Simulation summary

vdW-DF-C09 predicts that ZrTiS4Br3Cl (space group P1) has a volume of 23.8 Å³/atom.
SevenNet-l3i5 (machine-learned potential) gives Ga1 In2 N6 Sc3 (space group Amm2) a formation energy of -0.85 eV/atom.